InGaN2 in Cm by PBE => mean bond length at the In site for 4-fold coordination 2.157 Å